DFT-r2SCAN run on triclinic MgCd₃Hg₃S₇ (P1, no. 1), Ga on the Hg site (site 1 of 3), 1/6 substitution finished: substitutional energy = -0.64 eV
MS0 run on Ca4PdO6 (R-3c), S substituting for O, 1 in 24 (remark: doubtful: it includes the strain energy of another functional's geometry) finished: substitutional energy = 2.97 eV